At the DFT-r2SCAN level, Sb2Ga3BP6 in Pmm2, No. 25 shows a formation energy per atom of -0.04 eV per atom.
According to DFT-HSE06, NbSi4GeC4 in Cm, No. 8 has a formation energy per atom of 0.14 eV per atom.
According to DFT-HSE06, NiHfN2 in I4_1/amd, No. 141 (remark: not the ground state; doubtful) has a formation energy per atom of -0.72 eV per atom.
At the DFT (LDA) level, V2Se3 in R-3c (remark: not the ground state; doubtful: it includes the strain energy of another functional's geometry) shows a formation energy per atom of -0.69 eV per atom.